[LDA on r2SCAN+rVV10 geometries] a free-standing (101) film of 6 cation layers cut from tetragonal (P42/nmc) ZrO2, indexed on a 3.6 × 3.6 × 5.2 Å cell, bare, doped with 1 Hf for Zr per 45 Å² cell, dopants in the second cation layer (remark: not checked against measurements): solution energy (taking up monoclinic HfO2 and giving off monoclinic ZrO2) = 0.068 eV per Hf, change in vacuum-level offset upon doping (face nearer the dopants minus far face) = 0.01 eV